{"formula": "Cr3FeAl4", "sg": "P4/mmm", "xc": "PET-OMat-S (machine-learned potential)", "remark": "not the ground state", "lowest optical phonon at the zone centre (negative if imaginary) [cm⁻¹]": 127.7}
{"formula": "Al2Se2S", "sg": "Cm", "xc": "PBEsol+D3", "remark": "doubtful", "mean electron mass [m_e]": 0.38}
{"formula": "half-Heusler ScPtSb", "case": "(110) biaxial strain, ε_∥ = -3%, ε_⊥ = 0", "xc": "TASK", "computed smallest direct gap [eV]": 1.618}
{"formula": "PdGaSn", "sg": "F-43m", "xc": "HSE06 hybrid DFT", "lowest optical phonon at the zone centre (negative if imaginary) [cm⁻¹]": 128.3}
{"formula": "half-Heusler TiPtGe", "sg": "F-43m", "case": "+1.6% biaxial strain in the (001) plane, other dimensions held", "xc": "r2SCAN meta-GGA", "remark": "without LO-TO splitting", "top optical phonon [cm-1]": 237}
{"formula": "orthorhombic Ca2TaNO3", "sg": "Cmcm", "case": "at the lattice parameters of Sr2TaNO3", "xc": "DFT-LDA", "computed smallest direct gap [eV]": 0.867}
{"formula": "tetragonal HfZr2Au", "sg": "P4/mmm", "xc": "HSE06 hybrid DFT", "elastic constant C13 [GPa]": 93.87, "elastic constant C33 [GPa]": 162.2, "elastic constant C44 [GPa]": 72.81, "Poisson's ratio (Hill average)": 0.295, "longitudinal speed of sound in a polycrystal [km/s]": 4.177, "transverse speed of sound in a polycrystal [km/s]": 2.252}
{"formula": "rhombohedral Cd2Zn5Te7", "sg": "R3m", "xc": "PET-MAD-S 1.6 (machine-learned potential)", "shear modulus (Hill average) [GPa]": 20.11, "Young's modulus (Hill average) [GPa]": 52.32, "elastic constant C11 [GPa]": 71.53, "elastic constant C12 [GPa]": 31.04, "elastic constant C13 [GPa]": 25.64, "elastic constant C33 [GPa]": 86.71}
{"formula": "trigonal CsLiTeCl6", "sg": "P312", "xc": "r2SCAN meta-GGA", "energy of formation [eV/atom]": -1.40}
{"formula": "TaNbInC", "sg": "P-6m2", "xc": "MS0", "volume [Å³/atom]": 15.5}
{"formula": "hexagonal ScCu2Ga3", "sg": "P6/mmm", "xc": "DFT (PBEsol)", "lowest optical phonon at the zone centre (negative if imaginary) [cm⁻¹]": -49.61}
{"formula": "orthorhombic CaMgInZn2", "sg": "F222", "xc": "DFT (PBEsol)", "volume [Å³/atom]": 21.6}